First-principles data

hexagonal MoS2 (molybdenum disulfide) in P-6m2, no. 187, biaxially strained by -1.5% in the (0001) plane / r2SCAN+D3(BJ) / strain energy: 7.876 meV per atom / average in-plane normal stress (+ tensile, − compressive): -4.484 GPa
orthorhombic ZnCu2SiTe4 in Fmm2, no. 42 / DFT-r2SCAN / strong-absorption onset (α = 10 μm⁻¹): 1.518 eV / spectral reflectance at 589 nm: 30.87 % / refractive index at 589 nm: 3.352 / extinction coefficient at 589 nm: 0.675 / refractive index at 193 nm: 1.640 / extinction coefficient at 193 nm: 2.132
monoclinic HfBa2Se4 in P21/m, no. 11, sheared by +2.25% between the [100] and [010] axes / DFT-PBEsol / hole effective mass (harmonic mean over directions): 1.163 m_e / strain energy: 0.146 meV per atom / shear stress: 0.069 GPa
AgTlO2 in R-3m / DFT-HSE06 (remark: doubtful) / calculated min. direct gap: 0.736 eV